Computed values

[GGA-PBEsol] monoclinic Co1 Pt1 Si2 in P21: separation of the closest pair of atoms = 2.307 Å
[GGA-PBEsol] monoclinic Cd3 Mg1 S4 in P21/m: separation of the closest pair of atoms = 2.623 Å
[GGA-PBEsol] monoclinic Al4 Ni3 in C2/m: separation of the closest pair of atoms = 2.378 Å
[GGA-PBE] CoAl6 in C2/m: separation of the closest pair of atoms = 2.525 Å
[r²SCAN] monoclinic O2 Pb1 Zn1 in P21/m: separation of the closest pair of atoms = 1.920 Å
[GGA-PBE] monoclinic Fe2 Ge1 Si1 in P21: separation of the closest pair of atoms = 2.307 Å
[GGA-PBE] monoclinic Cd1 Mg3 O4 in Cm: separation of the closest pair of atoms = 1.960 Å
[GGA-PBEsol] monoclinic Al5 In1 P6 in Cm: separation of the closest pair of atoms = 2.355 Å
[GGA-PBEsol] monoclinic Al3 Cu1 in C2/m: separation of the closest pair of atoms = 2.646 Å
[GGA-PBE] monoclinic Bi3 Sb1 Se1 Te5(010) surface in Cm, 6.5 Å film: separation of the closest pair of atoms = 2.562 Å
[GGA-PBEsol] monoclinic C4 Hf2 Nb1 Ti1 in C2/m: separation of the closest pair of atoms = 2.208 Å
[GGA-PBE] PbGe5 in C2/m: separation of the closest pair of atoms = 2.456 Å
[GGA-PBEsol] monoclinic O5 Ta1 V1 in P21/m: separation of the closest pair of atoms = 1.595 Å
[GGA-PBEsol] monoclinic Co5 Ni1 in P2/m: separation of the closest pair of atoms = 2.432 Å
[GGA-PBE] monoclinic Cu1 In2 in C2/m: separation of the closest pair of atoms = 2.721 Å
[DFT-LDA] monoclinic Ni3 Sb2 Sn2 in C2/m: separation of the closest pair of atoms = 2.477 Å